standard-density a-SiO2 network prepared by the bond-switch technique, one NH3 molecule, at the transition state in the bottleneck of one simulation cell, within a ring of 7 Si and 7 O, centered 2.23 Å from the nearest atom of the unperturbed glass, shortest contact H···O 1.87 Å
functional: r²SCAN+rVV10
remark: the glass is a bond-switching model; a lower path may be missing
Bader charge of the molecule: 0.03 e
longest bond length in the molecule: 1.017 Å
largest displacement of an atom of the glass: 0.29 Å
strain energy of the glass: 0.36 eV